Compound  Space group  Theory  ΔE<sub>f</sub> [eV atom⁻¹]
Co<sub>2</sub>Ta<sub>4</sub>N  Fd-3m, #227  r²SCAN  -0.59
K<sub>4</sub>U<sub>5</sub>O<sub>21</sub>Te<sub>2</sub>  P-1, #2  r²SCAN  -2.74
SnCdGeSbP  P1, #1  HSE  0.04
AuCaP  P6<sub>3</sub>/mmc, #194  GGA-PBEsol  -0.93
RbAgHfTe3  P21/m  r²SCAN+rVV10  -0.91
V<sub>3</sub>CaO<sub>5</sub>  Cmcm, #63  r²SCAN+rVV10  -2.79
Zn<sub>5</sub>MnZr<sub>6</sub>  Immm, #71  r²SCAN  -0.25
ZnCdTe<sub>2</sub>  I-42d, #122  r²SCANh  -0.61
V<sub>3</sub>Ta<sub>2</sub>Si  P6<sub>3</sub>/mmc, #194  revTPSS  -0.39
HgAg<sub>2</sub>GeS<sub>4</sub>  I-42m, #121  HSE  -0.31
Lu<sub>2</sub>CaO<sub>4</sub>  Pnma, #62  r²SCAN0  -3.67
GaTa<sub>3</sub>C<sub>2</sub>  P6<sub>3</sub>/mmc, #194  r²SCAN  -0.64